First-principles data

Calculations on vacancy-mediated rhenium diffusion in cubic ruthenium monoaluminide [Pm-3m, No. 221] (starting from an Re_Ru–V_Ru pair, whose minimum-energy arrangement puts Re on the Al sublattice) with RPBE on r²SCAN geometries (remark: not checked against measurements; the host rearranges differently round the pair and the lone vacancy) yield an Eb(solute–vacancy), with Eb > 0 for attraction of 0.15 eV. With RPBE on r²SCAN geometries, we obtain for vacancy-mediated lithium diffusion in trigonal divanadium nitride [P-31m, No. 162] (substituting for V, as a complex with a vacant V site) (remark: not checked against measurements; a structure wasn't relaxed in its final electronic state) an Eb(solute–vacancy), with Eb > 0 for attraction of 0.44 eV. Calculations on Re migration by the vacancy mechanism in WC [P-6m2] (on W's site, paired with a vacancy of W) with RPBE on r²SCAN geometries (remark: not checked against measurements) yield an Eb(solute–vacancy), with Eb > 0 for attraction of 0.12 eV. Calculations on Ta migration by the vacancy mechanism in Ti3SiC2 [P63/mmc] (starting from Ta on Si's site and a vacancy of Si, whose lowest pair has Ta moved to Ti's site) with RPBE on r²SCAN geometries (remark: not checked against measurements; the host rearranges differently round the pair and the lone vacancy) yield an Eb(solute–vacancy), with Eb > 0 for attraction of 0.08 eV. With PBEsol on r²SCAN geometries, we obtain for W migration by the vacancy mechanism in OsAl [Pm-3m] (starting from W on Os's site and a vacancy of Os, whose lowest pair has W moved to Al's site) (remark: not checked against measurements; may not be converged with the cell's size; the host rearranges differently round the pair and the lone vacancy) an Eb(solute–vacancy), with Eb > 0 for attraction of 0.84 eV. With PBEsol on r²SCAN geometries, we obtain for vacancy-mediated lanthanum diffusion in hexagonal zirconium boride [P6/mmm, No. 191] (on the Zr sublattice, in a pair with one Zr vacancy) (remark: not checked against measurements; may not be converged with the cell's size) an Eb(solute–vacancy), with Eb > 0 for attraction of 0.02 eV. With optB86b-vdW on r²SCAN geometries, we obtain for vacancy-mediated chromium diffusion in hexagonal AlTi2N [P63/mmc, No. 194] (on the Al sublattice, in a pair with one Al vacancy) (remark: not checked against measurements) an Eb(solute–vacancy), with Eb > 0 for attraction of -0.03 eV. Calculations on vacancy-mediated silver diffusion in cubic ruthenium monosilicide [Pm-3m, No. 221] (on the Si sublattice, in a pair with one Si vacancy) with RPBE on r²SCAN geometries (remark: not checked against measurements; may not be converged with the cell's size) yield an Eb(solute–vacancy), with Eb > 0 for attraction of -0.19 eV. Calculations on vacancy-mediated potassium diffusion in tetragonal moly disilicide [I4/mmm, No. 139] (on the Si sublattice, in a pair with one Si vacancy) with DFT (r2SCAN) (remark: not checked against measurements; may not be converged with the cell's size) yield an Eb(solute–vacancy), with Eb > 0 for attraction of 1.21 eV. With optB86b-vdW on r²SCAN geometries, we obtain for Ti migration by the vacancy mechanism in IrAl [Pm-3m] (on Ir's site, paired with a vacancy of Ir) (remark: not checked against measurements) an Eb(solute–vacancy), with Eb > 0 for attraction of 0.01 eV. Calculations on vacancy-mediated tin diffusion in hexagonal vanadium(III) nitride [P-6m2, No. 187] (on the N sublattice, in a pair with one N vacancy) with RPBE on r²SCAN geometries (remark: not checked against measurements; a structure wasn't relaxed in its final electronic state) yield an Eb(solute–vacancy), with Eb > 0 for attraction of 0.79 eV. With PBEsol on r²SCAN geometries, we obtain for Ir migration by the vacancy mechanism in TiSi [Pnma] (on Si's site, paired with a vacancy of Si, axes b < c < a) (remark: not checked against measurements) an Eb(solute–vacancy), with Eb > 0 for attraction of 0.44 eV. With RPBE on r²SCAN geometries, we obtain for vacancy-mediated iridium diffusion in orthorhombic nickel monosilicide [Pnma, No. 62] (initial Ir substitution on the Si sublattice with an Si vacancy, most stable pair places Ir on a Ni site, setting b < a < c) (remark: not checked against measurements; the host rearranges differently round the pair and the lone vacancy) an Eb(solute–vacancy), with Eb > 0 for attraction of 0.98 eV. With PBEsol on r²SCAN geometries, we obtain for vacancy-mediated platinum diffusion in tetragonal niobium trialuminide [I4/mmm, No. 139] (on the Al sublattice, in a pair with one Al vacancy) (remark: not checked against measurements) an Eb(solute–vacancy), with Eb > 0 for attraction of -0.21 eV. Calculations on Bi migration by the vacancy mechanism in TiC [Fm-3m] (on Ti's site, paired with a vacancy of Ti) with RPBE on r²SCAN geometries (remark: not checked against measurements) yield an Eb(solute–vacancy), with Eb > 0 for attraction of 3.09 eV. Calculations on vacancy-mediated silver diffusion in orthorhombic rhodium monosilicide [Pnma, No. 62] (substitutional on the Rh site, paired with a Rh vacancy, b < a < c setting) with DFT (r2SCAN) (remark: not checked against measurements) yield an Eb(solute–vacancy), with Eb > 0 for attraction of 0.36 eV.